Calculated properties

(0001) surface of graphite, one impact of a neutral 48 eV Ar atom, incident along the normal, on a line that passes 0.70 Å from C at the top and 0.72 Å from C at the top, slab at 0 K, at the moment of the greatest force on the projectile; r²SCAN+rVV10 on r²SCAN geometries (remark: not checked against measurements; one trajectory, not a mean); potential energy (relative to the slab at rest and the projectile far away) 20.90 eV
fluorinated m-HfO2(-111) (18.3 F/nm²), one impact of a neutral 25 eV Ar atom, incident along the normal, on a line that passes 1.14 Å from F 1.0 Å above the top and 1.30 Å from Hf 0.5 Å below the top, slab at 0 K, at the moment of the greatest force on the projectile; r2SCAN meta-GGA (remark: not checked against measurements; one trajectory, not a mean); potential energy (relative to the slab at rest and the projectile far away) 5.65 eV
bare Si(100), with buckled dimers (p(2×2)), one impact of a neutral 35 eV Ar atom, incident along the normal, on a line that passes 1.79 Å from Si at the top and 0.84 Å from Si 1.4 Å below the top, slab at 0 K, at the moment of the greatest force on the projectile; r²SCAN+rVV10 on r²SCAN geometries (remark: not checked against measurements; one trajectory, not a mean); potential energy (relative to the slab at rest and the projectile far away) 11.53 eV
rearranged form of amorphous Si3N4 with F and NH, one impact of a neutral 25 eV Ar atom, incident along the normal, on a line that passes 0.33 Å from H 1.0 Å below the top and 0.78 Å from N 1.8 Å below the top, slab at 0 K, at the moment of the greatest force on the projectile; r2SCAN meta-GGA (remark: not checked against measurements; one trajectory, not a mean; a learned potential made the glass); potential energy (relative to the slab at rest and the projectile far away) 8.04 eV